At the r²SCAN+D4 level, Bi2Te [P-3m1, No. 164] shows a density of 8.74 g/cm³ and an energy above competing phases of 80 meV/atom.

According to r²SCAN, from the Fermi surface, Y6C2O2N [P-3m1, No. 164] has a mean plasma frequency of 3.14 eV.

At the DD-r²SCANH with spin-orbit coupling level, Rb3As9P2 [Pbcn, No. 60] shows a computed band gap of 2.6 eV.

According to DFT-PBEsol, BaTaO3 [Pm-3m, No. 221] has a density of 9.02 g/cm³, an energy above competing phases of 0 meV/atom and a states at Fermi level of 0.23 per eV per atom.